DFT results

Formula  Symmetry  System  Functional  Mean outward shift of the defect site's first shell of neighbours [Å]  Largest shift of a host atom [Å]
In3MoZr4  P4/mmm  neutral Mo on the Zr site (MoZr) (12-fold site), 32 atoms/cell  r²SCAN  -0.075  0.258